DFT (r2SCAN) run on hexagonal SnFe3 finished: phonon contribution to the Helmholtz free energy (T = 50 K) = 31 meV atom⁻¹, phonon contribution to the Helmholtz free energy (T = 100 K) = 27 meV atom⁻¹, phonon contribution to the Helmholtz free energy (T = 200 K) = 9 meV atom⁻¹, phonon contribution to the Helmholtz free energy (T = 298 K) = -20 meV atom⁻¹, phonon contribution to the Helmholtz free energy (T = 600 K) = -152 meV atom⁻¹, phonon contribution to the Helmholtz free energy (T = 1000 K) = -387 meV atom⁻¹
r²SCAN+rVV10 run on CsGaS2-mC16 [C2/c] finished: phonon contribution to the Helmholtz free energy (T = 50 K) = 31 meV atom⁻¹, phonon contribution to the Helmholtz free energy (T = 100 K) = 24 meV atom⁻¹, phonon contribution to the Helmholtz free energy (T = 200 K) = 0.0 meV atom⁻¹, phonon contribution to the Helmholtz free energy (T = 298 K) = -34 meV atom⁻¹, phonon contribution to the Helmholtz free energy (T = 600 K) = -183 meV atom⁻¹, phonon contribution to the Helmholtz free energy (T = 1000 K) = -438 meV atom⁻¹
DFT (r2SCAN) run on Dy2HfS5 [Pnma] finished: phonon contribution to the Helmholtz free energy (T = 50 K) = 37 meV atom⁻¹, phonon contribution to the Helmholtz free energy (T = 100 K) = 33 meV atom⁻¹, phonon contribution to the Helmholtz free energy (T = 200 K) = 17 meV atom⁻¹, phonon contribution to the Helmholtz free energy (T = 298 K) = -10 meV atom⁻¹, phonon contribution to the Helmholtz free energy (T = 600 K) = -134 meV atom⁻¹, phonon contribution to the Helmholtz free energy (T = 1000 K) = -356 meV atom⁻¹
r²SCAN+rVV10 run on PaYS4 [C2/m, #12] finished: phonon contribution to the Helmholtz free energy (T = 50 K) = 36 meV atom⁻¹, phonon contribution to the Helmholtz free energy (T = 100 K) = 32 meV atom⁻¹, phonon contribution to the Helmholtz free energy (T = 200 K) = 15 meV atom⁻¹, phonon contribution to the Helmholtz free energy (T = 298 K) = -13 meV atom⁻¹, phonon contribution to the Helmholtz free energy (T = 600 K) = -139 meV atom⁻¹, phonon contribution to the Helmholtz free energy (T = 1000 K) = -366 meV atom⁻¹
DFT (r2SCAN) run on In3O3N [R-3m] finished: phonon contribution to the Helmholtz free energy (T = 50 K) = 60 meV atom⁻¹, phonon contribution to the Helmholtz free energy (T = 100 K) = 58 meV atom⁻¹, phonon contribution to the Helmholtz free energy (T = 200 K) = 47 meV atom⁻¹, phonon contribution to the Helmholtz free energy (T = 298 K) = 29 meV atom⁻¹, phonon contribution to the Helmholtz free energy (T = 600 K) = -65 meV atom⁻¹, phonon contribution to the Helmholtz free energy (T = 1000 K) = -245 meV atom⁻¹
DFT (r2SCAN) run on bismuth tantalate (BiTaO4) [P-1, #2] finished: phonon contribution to the Helmholtz free energy (T = 50 K) = 59 meV atom⁻¹, phonon contribution to the Helmholtz free energy (T = 100 K) = 57 meV atom⁻¹, phonon contribution to the Helmholtz free energy (T = 200 K) = 44 meV atom⁻¹, phonon contribution to the Helmholtz free energy (T = 298 K) = 24 meV atom⁻¹, phonon contribution to the Helmholtz free energy (T = 600 K) = -77 meV atom⁻¹, phonon contribution to the Helmholtz free energy (T = 1000 K) = -266 meV atom⁻¹
DFT (r2SCAN) run on RuTiSi [Pnma, #62] finished: phonon contribution to the Helmholtz free energy (T = 50 K) = 46 meV atom⁻¹, phonon contribution to the Helmholtz free energy (T = 100 K) = 44 meV atom⁻¹, phonon contribution to the Helmholtz free energy (T = 200 K) = 32 meV atom⁻¹, phonon contribution to the Helmholtz free energy (T = 298 K) = 11 meV atom⁻¹, phonon contribution to the Helmholtz free energy (T = 600 K) = -95 meV atom⁻¹, phonon contribution to the Helmholtz free energy (T = 1000 K) = -294 meV atom⁻¹
DFT (r2SCAN) run on Sc3TlB [Pm-3m] finished: phonon contribution to the Helmholtz free energy (T = 50 K) = 39 meV atom⁻¹, phonon contribution to the Helmholtz free energy (T = 100 K) = 35 meV atom⁻¹, phonon contribution to the Helmholtz free energy (T = 200 K) = 16 meV atom⁻¹, phonon contribution to the Helmholtz free energy (T = 298 K) = -13 meV atom⁻¹, phonon contribution to the Helmholtz free energy (T = 600 K) = -141 meV atom⁻¹, phonon contribution to the Helmholtz free energy (T = 1000 K) = -370 meV atom⁻¹
DFT (r2SCAN) run on ScF3 [P6/mmm] finished: phonon contribution to the Helmholtz free energy (T = 50 K) = 52 meV atom⁻¹, phonon contribution to the Helmholtz free energy (T = 100 K) = 49 meV atom⁻¹, phonon contribution to the Helmholtz free energy (T = 200 K) = 37 meV atom⁻¹, phonon contribution to the Helmholtz free energy (T = 298 K) = 15 meV atom⁻¹, phonon contribution to the Helmholtz free energy (T = 600 K) = -90 meV atom⁻¹, phonon contribution to the Helmholtz free energy (T = 1000 K) = -286 meV atom⁻¹
DFT (r2SCAN) run on calcium metaborate (CaB2O4) [Pbcn, #60] finished: phonon contribution to the Helmholtz free energy (T = 50 K) = 110 meV atom⁻¹, phonon contribution to the Helmholtz free energy (T = 100 K) = 109 meV atom⁻¹, phonon contribution to the Helmholtz free energy (T = 200 K) = 102 meV atom⁻¹, phonon contribution to the Helmholtz free energy (T = 298 K) = 89 meV atom⁻¹, phonon contribution to the Helmholtz free energy (T = 600 K) = 22 meV atom⁻¹, phonon contribution to the Helmholtz free energy (T = 1000 K) = -116 meV atom⁻¹
r²SCAN+rVV10 run on ScLiCs2Cl6 [R-3m, #166] finished: phonon contribution to the Helmholtz free energy (T = 50 K) = 27 meV atom⁻¹, phonon contribution to the Helmholtz free energy (T = 100 K) = 21 meV atom⁻¹, phonon contribution to the Helmholtz free energy (T = 200 K) = -3 meV atom⁻¹, phonon contribution to the Helmholtz free energy (T = 298 K) = -37 meV atom⁻¹, phonon contribution to the Helmholtz free energy (T = 600 K) = -187 meV atom⁻¹, phonon contribution to the Helmholtz free energy (T = 1000 K) = -445 meV atom⁻¹
r²SCAN+U run on InCoSr3O6 [R-3c, #167] finished: phonon contribution to the Helmholtz free energy (T = 50 K) = 57 meV atom⁻¹, phonon contribution to the Helmholtz free energy (T = 100 K) = 55 meV atom⁻¹, phonon contribution to the Helmholtz free energy (T = 200 K) = 45 meV atom⁻¹, phonon contribution to the Helmholtz free energy (T = 298 K) = 27 meV atom⁻¹, phonon contribution to the Helmholtz free energy (T = 600 K) = -67 meV atom⁻¹, phonon contribution to the Helmholtz free energy (T = 1000 K) = -248 meV atom⁻¹
r²SCAN+rVV10 run on VAgRb2S4 [Fddd, #70] finished: phonon contribution to the Helmholtz free energy (T = 50 K) = 32 meV atom⁻¹, phonon contribution to the Helmholtz free energy (T = 100 K) = 26 meV atom⁻¹, phonon contribution to the Helmholtz free energy (T = 200 K) = 3 meV atom⁻¹, phonon contribution to the Helmholtz free energy (T = 298 K) = -31 meV atom⁻¹, phonon contribution to the Helmholtz free energy (T = 600 K) = -177 meV atom⁻¹, phonon contribution to the Helmholtz free energy (T = 1000 K) = -429 meV atom⁻¹
r²SCAN+rVV10 run on FeBa2SbS5 [Pnma, #62] finished: phonon contribution to the Helmholtz free energy (T = 50 K) = 31 meV atom⁻¹, phonon contribution to the Helmholtz free energy (T = 100 K) = 27 meV atom⁻¹, phonon contribution to the Helmholtz free energy (T = 200 K) = 6 meV atom⁻¹, phonon contribution to the Helmholtz free energy (T = 298 K) = -25 meV atom⁻¹, phonon contribution to the Helmholtz free energy (T = 600 K) = -164 meV atom⁻¹, phonon contribution to the Helmholtz free energy (T = 1000 K) = -407 meV atom⁻¹
r²SCAN+U run on WCa2Na3O6 [C2/m, #12] finished: phonon contribution to the Helmholtz free energy (T = 50 K) = 58 meV atom⁻¹, phonon contribution to the Helmholtz free energy (T = 100 K) = 56 meV atom⁻¹, phonon contribution to the Helmholtz free energy (T = 200 K) = 47 meV atom⁻¹, phonon contribution to the Helmholtz free energy (T = 298 K) = 30 meV atom⁻¹, phonon contribution to the Helmholtz free energy (T = 600 K) = -61 meV atom⁻¹, phonon contribution to the Helmholtz free energy (T = 1000 K) = -238 meV atom⁻¹
r²SCAN+rVV10 run on MgCdTe2 [Pm] finished: phonon contribution to the Helmholtz free energy (T = 50 K) = 22 meV atom⁻¹, phonon contribution to the Helmholtz free energy (T = 100 K) = 15 meV atom⁻¹, phonon contribution to the Helmholtz free energy (T = 200 K) = -13 meV atom⁻¹, phonon contribution to the Helmholtz free energy (T = 298 K) = -53 meV atom⁻¹, phonon contribution to the Helmholtz free energy (T = 600 K) = -217 meV atom⁻¹, phonon contribution to the Helmholtz free energy (T = 1000 K) = -495 meV atom⁻¹